Computed values

According to r2SCAN on a learned potential's paths, gallium vacancy migration in GaZr (I41/amd) (path: the easiest) has a diffusion barrier of 0.92 eV.
According to CCSD(T) embedded in RPA+, migration of the lithium interstitial in magnesium oxide (singly positive) (remark: this method missed its lab check) has a 3D migration barrier of 1.45 eV.
According to HSE06 hybrid DFT, migration of the silver interstitial in lithium tantalate (rhombohedral, doubly positive, unpaired electrons: 1) (remark: this method missed its lab check) has a migration barrier in the (0 0 1) plane of 1.61 eV.
At the r2SCAN meta-GGA level, migration of the fluorine interstitial in gallium phosphide (singly negative) shows a 3D migration barrier of 1.11 eV.
According to CCSD(T) embedded in RPA+, migration of the magnesium interstitial in silicon carbide (4H, doubly positive) (remark: The region's orbitals weren't clearly set apart from the rest in both structures, so the two regions may not be alike; this method missed its lab check) has a migration barrier in the (0 0 1) plane of 2.68 eV.
At the CCSD(T) embedded in RPA+ level, aluminum vacancy migration in aluminum nitride (triply negative) (remark: not checked against measurements) shows an energy barrier of the shortest elementary jump (3.07 Å) of 2.51 eV.
At the r2SCAN on a learned potential's paths level, zinc vacancy migration in ordered ZnSe0.875S0.125 (F-43m) (ion charge: 2, path: the easiest) shows a diffusion barrier of 1.16 eV.
At the HSE06 hybrid DFT level, gallium-vacancy-assisted migration of gallium-site lanthanum in gallium nitride (triply negative) shows a migration barrier in the (0 0 1) plane of 2.78 eV.
According to HSE06 on a learned potential's paths, dysprosium vacancy migration in cubic dysprosia (ion charge: 3, path: the easiest) has a diffusion barrier of 2.56 eV.
At the HSE06 on a learned potential's paths level, P migration by the vacancy mechanism in PdP2 (C2/c) (path: the easiest) shows a diffusion barrier of 1.05 eV.
At the HSE06 hybrid DFT level, Ag migration by the interstitial mechanism in La2O3 (hexagonal, charge +1) (remark: this method missed its lab check) shows a migration barrier in the (0 0 1) plane of 0.72 eV.
At the HSE06 hybrid DFT level, iodine vacancy migration in potassium iodide (rock-salt, singly positive) shows an energy barrier of the shortest elementary jump (5.02 Å) of 0.62 eV.
According to RPA+ on HSE06's orbitals, S migration by the interstitial mechanism in BN (zinc-blende, charge 0) (remark: this method missed its lab check) has a 3D migration barrier of 4.78 eV.
According to CCSD(T) embedded in RPA+, migration of the fluorine interstitial in aluminum oxide (θ-phase, singly negative) (remark: this method missed its lab check) has a [0 1 0] migration barrier of 0.71 eV.
According to r2SCAN meta-GGA, migration of the fluorine interstitial in titanium dioxide (P42/mnm) (rutile, singly positive) (remark: At the highest saddle the closed shell isn't the lowest electronic state) has a [1 -1 0] migration barrier of 2.44 eV and a migration barrier ΔEm in all three dimensions (upper limit) of 2.62 eV.
At the RPA+ on HSE06's orbitals level, Zn migration by the interstitial mechanism in BAs (zinc-blende, charge +2) (remark: this method missed its lab check) shows a 3D migration barrier of 1.45 eV.
At the RPA+ on HSE06's orbitals level, B migration by the interstitial mechanism in SiO2 (α-quartz, charge +3) (remark: this method missed its lab check) shows a [0 0 1] migration barrier of 0.73 eV.
At the r2SCAN on a learned potential's paths level, selenium vacancy migration in InPd5Se (P4/mmm) (path: the easiest) shows a diffusion barrier of 2.24 eV.
At the r2SCAN meta-GGA level, Li migration by the interstitial mechanism in Y3Al5O12 (Ia-3d) (garnet, charge +1) shows a 3D migration barrier of 0.27 eV.
At the CCSD(T) embedded in RPA+ level, migration of the iron interstitial in tungsten disulfide (bulk 2H, singly positive, unpaired electrons: 3) (remark: The program warned of gap_may_close; The program warned of embedding_open_shell_cut and gap_may_close; this method missed its lab check) shows a migration barrier in the (0 0 1) plane of 0.48 eV.
At the r2SCAN on a learned potential's paths level, O migration by the vacancy mechanism in SrCuO2 (Cmcm) (charge: -2, path: the easiest) shows a diffusion barrier of 1.32 eV.
At the r2SCAN+U on a learned potential's paths level, nickel vacancy migration in nickel tungstate (P2/c) (ion charge: 2, path: the easiest) shows a diffusion barrier of 1.91 eV.
According to r2SCAN meta-GGA, migration of the silicon interstitial in hafnia (Pca21) (polar orthorhombic, net charge 0) has a [0 0 1] migration barrier of 1.42 eV, a (0 1 0) in-plane migration barrier (upper bound) of 1.51 eV and a migration barrier ΔEm in all three dimensions (upper limit) of 2.04 eV.
According to HSE06 hybrid DFT, In migration by the vacancy mechanism in CdTe (zinc-blende, on Cd's site, paired with a vacancy of Cd, charge -1) (remark: this method missed its lab check) has a 3D migration barrier of 1.39 eV.